Q: What does TASK on r2SCAN geometries give for cubic SrTiO3 (Pm-3m) with Mo/(Mo+Ti) = 3.7% (6.2×10²⁰ cm⁻³) (periodic array of neutral dopants, at the undoped r2SCAN lattice, site symmetry 4/mmm, no spin-orbit coupling) (remark: not checked against measurements; another form is close in energy, and other methods may prefer it)?
A: The calculated centroid of the majority-spin Mo d-derived in-gap level, measured from the valence band maximum is 2.37 eV, the calculated onset of the majority-spin Mo d-derived gap states above the VBM is 2.15 eV, the calculated upper band edge of the in-gap Mo d level (majority spin) above the VB edge is 2.74 eV, the filling of the majority-spin molybdenum d level in the gap is 70 % and the fraction on Mo of the majority-spin Mo d level in the gap is 54 %.